Computed values

Calculations on the gas-phase reaction IrI3 → IrI2 + I with a collision-limit estimate on PBE0-D3(BJ) with Lindemann falloff (remark: not checked against measurements; a ground state's spin is unsure; spin-orbit coupling is treated only roughly) yield a log10 of an upper bound on the rate constant in s⁻¹ (300 °C, in 100 Pa of N2) of -3.2.

With harmonic transition-state theory on optB88-vdW//rev-vdW-DF2, we obtain for CH3CH2CH2CH3* dissociation to CH3CH2CH2CH2* + H* at the (111) surface of platinum (remark: the same calculation in rev-vdW-DF2 missed its lab check on barriers) a log10 of the forward rate constant in s⁻¹ (200 °C) of 4.9, a log10 of the forward rate constant in s⁻¹ (300 °C) of 6.2, a log10 of the forward rate constant in s⁻¹ (400 °C) of 7.1, a log10 of the backward rate constant in s⁻¹ (300 °C, per site at unit coverages) of 6.1 and a log10 of the reaction probability per collision from the gas (300 °C) of -3.7.

Calculations on a Ga atom (bonded to 4 O; 2.66 Å from the defect) at an O vacancy (charge 0; the missing O was bonded to 3 Ga; nearest metals Ga at 1.5 Å, Ga at 1.7 Å, Ga at 2.7 Å, Zn at 3.1 Å and Zn at 3.2 Å) in amorphous gallium zinc oxide with an atomic Ga:Zn ratio of 1:1 with LAK on r2SCAN geometries (remark: such values missed their lab check; a learned potential made the glass) yield a quadrupole coupling C_Q of ⁷¹Ga of 20.2 MHz.

Calculations on the isolated neutral Al–Cu diatomic system (pair energy minus the sum of the isolated-atom energies, lowest state found) with scalar-relativistic LDA (remark: not checked against measurements) yield an interaction energy (0.5 Å apart) of 736.8 eV, an interaction energy (0.6 Å apart) of 424.9 eV, an interaction energy (0.7 Å apart) of 254.8 eV, an interaction energy (0.8 Å apart) of 148.9 eV, an interaction energy (0.9 Å apart) of 87.42 eV and an interaction energy (1 Å apart) of 52.64 eV.